Calculated properties

DFT (LDA) predicts that Pd4In3Sn2Sb (P3m1) (fixed Au4In3Sn2Sb cell) has a density of states N(E) averaged over approximately EF ± 0.2 eV of 0.422 states/eV per atom.

PBEsol+DMFT predicts that MgCrSi4O10 (P4/ncc) has a largest screened d-shell local moment in the paramagnetic phase of 3.913 Bohr magnetons and a maximum equal-time d-shell moment of 3.966 Bohr magnetons.